At the PBEsol level, the Ti5Se4 (101) surface (I4/m) (thickness t = 9.7 Å) shows a workfunction of 3.50 eV.